DFT results

| crystal | symmetry | case | method | remark | result | measured |
|---|---|---|---|---|---|---|
| monoclinic Fe1 K1 S1 Se1 | P2 | v_K (q = 0) defect (site 1 of 2), 48-atom supercell | r2SCAN+rVV10 | - | theoretical max. energy gap near EF 1.067 eV; theoretical energy separation between the highest filled and lowest empty states 0.000 eV | - |
| rhombohedral Co1 F6 Ir1 | R3̄ | Sb_Co defect, on 1 of 4 sublattice sites | DFT (r2SCAN) | doubtful | D(E) averaged from about 0.4 eV below to about 0.4 eV above EF 0.324 states/eV per atom | - |
| orthorhombic Co2 Fe3 Si3 | Cmmm | - | DFT (r2SCAN) | - | D(E) averaged from about 0.4 eV below to about 0.4 eV above EF 0.407 states/eV per atom; spin polarization ratio near the Fermi energy 50.31 %; maximum spin magnetic moment on a single atom 2.916 μ_B; orbital magnetic moment of the most magnetic element 0.017 μ_B | - |
| monoclinic HgO (mercury monoxide) | C2 | - | DFT-LDA | - | theoretical band gap 1.0 eV | HgO (montroydite, Pnma): band gap 1.9 eV |
| monoclinic Fe1 S1 Se1 | P2₁/c | (010) surface, thickness t = 8.3 Å | HISS | doubtful: the k-points may have missed a band edge, or a crossing of bands | theoretical band gap 2.2 eV | - |
| full-Heusler ZrNi₂Ga | - | (110) surface, thickness t = 4.3 Å | DFT (r2SCAN) | - | WF 3.8 eV | - |
| rhombohedral H1 S2 Ta1 | R3m | - | rev-vdW-DF2 | - | mean atomic volume 15 Å³/atom | - |
| orthorhombic Ni5 Ru1 Ta2 | Cmmm | - | DFT (PBEsol) | - | mean atomic volume 12 Å³/atom | - |